DFT results

When the reaction O-H* + AlCl3 → O-AlCl2* + HCl (first ligand exchange) on hydroxylated monoclinic HfO2(-111), with 2.3 terminal OH, 2.3 bridging OH and 2.3 H2O per nm² (in-plane supercell area of 1.31 nm²) is calculated with rev-vdW-DF2//r2SCAN+rVV10 (remark: not checked against measurements; includes a rearrangement of the surface; other bonds change too), the adsorption energy before reaction (negative if bound) is -2.60 eV.
We ran LC-ωPBE-D3(BJ)/SMD//B3LYP-D4 on Si-C bond rupture in the SiF3-C2H5 model cluster by OH⁻(aq), representing a pristine or plasma-processed low-k film (with 3 extra explicit water molecules and 1 M etchant, via an associative route) (remark: this method missed its lab check) and found that its Gibbs energy of the reactant complex relative to the separated reactants (25 °C) is 37.6 kJ/mol, its Gibbs energy of the first transition state relative to the separated reactants (Si-O forms and H transfer, 25 °C) is 39.7 kJ/mol, its Gibbs energy of the intermediate relative to the separated reactants (adduct, 25 °C) is -41.4 kJ/mol, its Gibbs energy of the second transition state relative to the separated reactants (Si-O forms, Si-C breaks and H transfer, 25 °C) is 100.0 kJ/mol and its Gibbs energy of the product complex relative to the separated reactants (25 °C) is -145.4 kJ/mol.
We ran HSE06 on the point defect K_Ga in wurtzite GaN (space group P63mc) (charge -1, spin 1/2, about Cs symmetry, nucleus: Ga with 4 N at 1.94 to 1.98 Å, 4.95 Å from the atom with the most spin) (remark: the isotropic part lacks core polarization) and found that its principal ⁶⁹Ga hyperfine value (smallest in size) is -4.30 MHz, its principal ⁶⁹Ga hyperfine value (middle in size) is -4.84 MHz and its principal ⁶⁹Ga hyperfine value (largest in size) is -4.85 MHz.
When Ge on La's site in hexagonal La2O3 (space group P-3m1) (net spin 0 μB at charge +1 and 1 μB at charge 0) is calculated with HISS (remark: one charge is never the lowest (negative U)), the mass-weighted displacement ΔQ between the charge states (+1/0) is 3.84 amu^½ Å and the largest displacement of an atom between the charge states (+1/0) is 0.25 Å.
When CH2CH2OH adsorbed on Ru(0001) precovered with 4.9 C2H5 per nm² (1.02 nm² cell) is calculated with rev-vdW-DF2 (remark: the layer has a lower arrangement that the search missed; the search may have missed a lower arrangement of the layer), the shortest bond from adsorbate C to surface Ru is 2.18 Å, the shortest bond from adsorbate O to surface Ru is 2.23 Å, the longest C-H bond length within the adsorbate is 1.11 Å, the C-C bond length within the adsorbate is 1.51 Å, the C-O bond length within the adsorbate is 1.47 Å and the O-H bond length within the adsorbate is 0.98 Å.
When V_Ga close to the interface of amorphous HfO2 deposited on amorphous InGaZnO4 (1.0 angstroms inside the InGaZnO4 (amorphous) from interface 1) is calculated with HISS (remark: one site in one model; shallow levels aren't counted; the defect moves or rebonds away from this site; includes a wider rearrangement of the stack; a broken-symmetry spin state), the stable charge with the Fermi level at the VBM of amorphous InGaZnO4 is 4 e and the stable charge with the Fermi level at the CBM of amorphous InGaZnO4 is -3 e.
When iridium interstitial in amorphous La2Si2O7 (0 charge state, average over supercells) is calculated with HSE06 on r2SCAN geometries (remark: not checked against measurements; a learned potential made the glass), the barrier to migrate 10 Å from its lowest site is 2.42 eV.
We ran r2SCAN + transition-state theory with r2SCAN vibrations on the Si adatom on Ni/Si-terminated δ-Ni2Si(101) (bulk-terminated, minimum-surface-energy termination) (remark: this method missed its lab check on pure metals' adatoms) and found that its log10 of the defect's own diffusion coefficient in cm²/s at 300 °C (along [010]) is -9.3, its log10 of the surface mass-transport diffusivity δD in cm³/s at 100 °C (along [010], stoichiometric crystal) is -25.0, its log10 of the surface mass-transport diffusivity δD in cm³/s at 300 °C (along [010], stoichiometric crystal) is -20.1 and its log10 of the surface mass-transport diffusivity δD in cm³/s at 400 °C (along [010], stoichiometric crystal) is -18.7.
We ran HSE06 on N_O near the a-HfO2/a-InGa3Zn2O8 interface (site in the amorphous HfO2 film, 1.9 Å off interface 1, bonds to 3 hafnium and 1 zinc) (remark: one site in one model) and found that its net spin moment (charge state 0) is 1 μB, its length of the N atom's shortest bond, to Zn (charge state 0) is 2.055 Å, its intrinsic atomic orbital (IAO) charge of the N atom (charge state 0) is -0.82 e and its largest Hirshfeld spin of one atom, on N (charge state 0) is 0.62 μB.
When the S_O-Li_i associate in alpha-quartz SiO2 (total magnetic moment 1 μB for q = 0 and 0 μB for q = -1) is calculated with HISS (remark: one charge is never the lowest (negative U); such values missed their lab check), the relaxation energy (charge 0, from the geometry of charge -1) is 2.47 eV, the Huang Rhys factor (charge 0, from the geometry of charge -1) is 94, the effective phonon energy (charge 0, along the 0/-1 configuration coordinate) is 23 meV, the relaxation energy (charge -1, from the geometry of charge 0) is 1.96 eV, the Huang Rhys factor (charge -1, from the geometry of charge 0) is 67 and the effective phonon energy (charge -1, along the 0/-1 configuration coordinate) is 25 meV.
When NH2* dissociation to NH* + H* at the (100) surface of rhodium is calculated with optB88-vdW//rev-vdW-DF2 (remark: not checked against measurements), the reaction energy (each species adsorbed separately) is -0.10 eV.
When an N atom (in C6H18N3Zr; bonded to 2 C and Zr, and to Ga of the surface) of the adsorbed product of the step O-H* + Zr(NMe2)4 → O-Zr(NMe2)3* + HNMe2 on β-phase Ga2O3 (010) facet with a hydroxyl layer of 5.8 terminally bound and 5.8 bridge-bonded OH per nm² (surface coverage 0.73 nm⁻²) is calculated with HSE06 ΔSCF on r2SCAN+rVV10 geometries (remark: not checked against measurements; the product may have lower forms), the core-level N 1s binding-energy shift (relative to N bonded to 2 C and Zr in gaseous Zr(NMe2)4) is -0.15 eV.